{"formula": "entrance-channel complex of the gas-phase GeCl4 + HN(CH3)2 → GeCl3N(CH3)2 + HCl protolysis", "case": "spin singlet", "xc": "r2SCAN-D4//ωB97X-D3(BJ)", "remark": "not checked against measurements", "enthalpy at 298 K relative to the separated reactants [kJ/mol]": -37.0}
{"formula": "reactant complex of the gas-phase ligand exchange Rh(Me-amd)(CO)2 + Al(CH3)3 → Rh(CH3)(CO)2 + Al(Me-amd)(CH3)2", "case": "singlet; Me-amd: N,N'-dimethylacetamidinate", "xc": "PBE0-D3(BJ)//ωB97X-D3(BJ)", "remark": "not checked against measurements", "enthalpy at 298 K relative to the separated reactants [kJ/mol]": -94.3}
{"formula": "reactant complex of the gas-phase oxidative addition Ir(EtCp)(CO) + CH3CH2I → Ir(C2H5)(EtCp)I(CO)", "case": "triplet state", "xc": "r2SCAN-D4//ωB97X-D3(BJ)", "remark": "not checked against measurements; strong spin-orbit coupling is left out", "enthalpy at 298 K relative to the separated reactants [kJ/mol]": -17.9}
{"formula": "reactant-side complex on the gas-phase abstraction pathway from RhH(CO)4 + F to Rh(CO)4 + HF", "case": "calculated as a doublet", "xc": "r2SCAN-D4//ωB97X-D3(BJ)", "remark": "not checked against measurements", "enthalpy at 298 K relative to the separated reactants [kJ/mol]": -155.7}
{"formula": "the reactant complex of the gas-phase protolysis Nb(CH3O)2Cl3 + CH3OH → Nb(CH3O)3Cl2 + HCl", "case": "singlet", "xc": "r2SCAN-D4//ωB97X-D3(BJ)", "remark": "not checked against measurements", "enthalpy at 298 K relative to the separated reactants [kJ/mol]": -72.7}